DFT results

Task: estimate the hybrid DFT (HSE06) result for B_C in 3C-SiC (space group F4̄3m, cubic) (in its lowest form at each charge) (remark: the spin is unsure; not checked against measurements).
Answer: formation energy relative to the unstrained crystal at -1.5% hydrostatic volume strain, charge +1, Fermi energy at the valence band edge 102 meV, formation energy relative to the unstrained crystal at +1.5% hydrostatic volume strain, charge +1, Fermi energy at the valence band edge -101 meV, change in defect formation energy at -2% biaxial strain in the (001) plane, most favorable orientation, charge state +1, Fermi level at the VBM 71 meV, formation energy at -1% strain under [110] uniaxial stress relative to the unstrained crystal, charge state +1, energetically most favourable orientation, Fermi level at the valence band maximum 81 meV and formation energy at +1% strain under [110] uniaxial stress relative to the unstrained crystal, charge state +1, energetically most favourable orientation, Fermi level at the valence band maximum -53 meV